Calculated properties

| crystal | space group | case | functional | WF [eV] |
|---|---|---|---|---|
| EuPd3B | Pm-3m | (211) surface | r2SCAN+rVV10 | 3.7 |
| SrPd2Si2 | I4/mmm | (103) surface | DFT-r2SCAN | 3.5 |
| NiCu4Al5 | C2/m | (201) surface, no spin | DFT-r2SCAN | 4.3 |
| Hf8C3N2 | C2/m | (221) surface | DFT-r2SCAN | 3.6 |
| Mn2Pd7Au3 | Fmmm | (013) surface | DFT-r2SCAN | 5.0 |
| Nd3Ni6Ga2 | Im-3m | (111) surface, non-spin-polarized | DFT-r2SCAN | 3.4 |
| Nb6FeRh | Pm-3 | (110) surface | r2SCAN+rVV10 | 3.7 |
| MnFeB | Fmmm | (131) surface | DFT-r2SCAN | 4.4 |
| La2BiO2 | I4/mmm | (102) surface | DFT-r2SCAN | 3.1 |
| Ni5GeP | P4/mmm | (101) surface, non-spin-polarized | DFT-PBEsol | 4.4 |
| La3Si | P4_2/n | (001) surface | DFT-PBEsol | 2.9 |
| ordered Hf0.5Zr0.5N | R-3m | (10-14) surface | DFT-PBEsol | 2.3 |
| Fe3Co4Ge2 | P-3m1 | (10-10) surface | DFT-r2SCAN | 4.5 |
| Sc5Sb4S | I4/mmm | (110) surface | DFT-r2SCAN | 4.0 |
| B2 PdIn | - | (221) surface | DFT-r2SCAN | 4.4 |
| CoIr8 | I4/mmm | (100) surface | DFT-r2SCAN | 5.0 |
| Mo2RuB2 | Pnnm | (021) surface | DFT-r2SCAN | 4.2 |
| ThHf2N3 | P-3m1 | (10-12) surface | DFT-r2SCAN | 2.3 |
| Pt2Al | Pmma | (610) surface | DFT-r2SCAN | 5.2 |
| rocksalt ScBi | - | (100) surface | r2SCAN+rVV10 | 4.2 |
| Tb6HgSe4 | Cmcm | (013) surface | r2SCAN+rVV10 | 3.6 |
| Ti6ZnSb | Pm-3 | (210) surface | DFT-r2SCAN | 3.9 |
| Zr3NiAs2 | Pnma | (201) surface, non-spin-polarized | DFT-r2SCAN | 3.5 |
| LaIn5 | Immm | (103) surface | DFT-r2SCAN | 3.8 |